compound  symmetry  system  method  remark  result  experiment
RuMn3Sc2Si4  #21  -  DFT (PBEsol)  doubtful: it relaxed to a cell whose proportions differ from the given one's by over 8%  electronic density of states near the Fermi level (within about 0.4 eV) 0.631 states/eV per atom; spin polarisation of the electronic states near the Fermi level -10.40 %; polycrystalline shear modulus in the Voigt-Reuss-Hill approximation 60.81 GPa; E_Hill 161.6 GPa; frequency of the highest optical mode at Γ in the computed cell 493.0 cm-1; largest local magnetic moment (spin contribution) 2.244 Bohr magnetons  -
Cd2Zn2STe3  Pm  -  PET-OMat-S (machine-learned potential)  -  lowest ω_opt(Γ) (< 0 if imaginary) 22.39 cm-1  -
La3Y3Bi3Te2Se  Cm  -  DFT (r2SCAN)  -  cell parameter a 7.805 Å; lattice constant b 13.47 Å; c-axis length 7.752 Å; ρ 7.112 g/cc; nearest-neighbor distance averaged over all atoms 3.089 Å; conventional unit-cell parameter β 109.6 degrees  -
SnZnInLa  #47  -  DFT-LDA  -  formation energy from the elements -0.46 eV atom⁻¹  -
Hg3CdSeTe3  #38  -  DFT (r2SCAN)  -  cell parameter a 4.570 Å; lattice constant b 9.159 Å; c-axis length 12.95 Å; ρ 7.205 g/cc; nearest-neighbor distance averaged over all atoms 2.762 Å  -
Pd2Ag2Zn  I4/mmm  -  hybrid DFT (HSE06)  -  lowest ω_opt(Γ) (< 0 if imaginary) 82.89 cm-1  -
Au3In  Pmmn  at 6 GPa  PET-OMAD-S (machine-learned potential)  -  lowest ω_opt(Γ) (< 0 if imaginary) 57.89 cm-1  -
CdSc2S4  P-42m  -  hybrid DFT (HSE06)  -  bulk modulus B_0 32 GPa  -
TiSiC2  P-4m2  -  PET-OMat-S (machine-learned potential)  -  bulk modulus B_0 172 GPa  -
hexagonal MoP  -  -  DFT-LDA  -  electronic density of states near the Fermi level (within about 0.2 eV) 0.379 states/eV per atom; ⟨v_F⟩ 6.384 10⁵ m/s  -
lithium niobate-type TiMgO3  -  uniaxial strain ∥ [11-20]: +1%  HSE06+BSE  -  ground-state direct-exciton binding energy 0.905 eV; lowest optically allowed excitonic transition energy 4.481 eV; BSE refractive index at 589 nm 2.299  unstrained TiMgO3 (geikielite (hexagonal), R-3): refractive index 2.19 (mean index)
ScZrN2  P4/mmm  -  PET-OMAD-S (machine-learned potential)  without LO-TO splitting  highest Γ-point phonon frequency 537 cm-1  -
CoMn2B2  #65  -  PBEsol+SOC  -  electronic density of states near the Fermi level (within about 0.2 eV) 0.695 states/eV per atom; largest local magnetic moment (spin contribution) 2.164 Bohr magnetons; highest atom-resolved orbital moment m_L in absolute value 0.063 Bohr magnetons  -
Ga2CdO4  #111  +2.4% equibiaxial strain in (001)  SevenNet-0 (machine-learned potential)  -  average volume per atom 15.0 Å3/atom  -
Al4PAsSb2  #160  -  hybrid DFT (HSE06)  without LO-TO splitting  highest Γ-point phonon frequency 428 cm-1  -
InPtHfLi  #216  with the lattice vectors of LiHfPtAl  DFT (r2SCAN)  -  nearest-neighbor distance averaged over all atoms 2.719 Å; average distance from the In site to its 8 nearest neighbors 2.719 Å  -
NiAs-type NbS  -  uniaxial strain ∥ [1-100]: -2%  mBEEF  -  electronic density of states near the Fermi level (within about 0.2 eV) 0.620 states/eV per atom; ⟨v_F⟩ 5.623 10⁵ m/s; strain-induced change in total energy 3.293 meV per atom; axial stress under uniaxial loading (tensile positive) -3.511 GPa  -
RuTi2Hf  #123  -  r2SCAN+rVV10  -  electronic density of states near the Fermi level (within about 0.2 eV) 1.016 states/eV per atom; ⟨v_F⟩ 3.176 10⁵ m/s  -
Sr2Mg3Ga  R-3m  -  rMS-RPBEl  -  average volume per atom 29.8 Å3/atom  -
AgGaSe2  Pmn21  -  GAM  -  formation energy from the elements -0.35 eV atom⁻¹  AgGaSe2 (I-42d): formation enthalpy -239.4 kJ/mol, or -0.6203 eV/atom (298 K, EMF)
Ta5Sc  #189  -  hybrid DFT (HSE06)  -  average volume per atom 19.4 Å3/atom  -
In2Zn2LuY3  #115  -  PET-OMat-S (machine-learned potential)  -  polycrystalline transverse sound velocity 2.051 km/s; Debye temperature from elastic constants 234.8 K  -
GaCuAg2F6  #12  -  MGGAC  -  theoretical band gap 1.58 eV  -
Cu2MgBa  #166  -  DFT (PBEsol)  -  bulk modulus B_0 40 GPa  -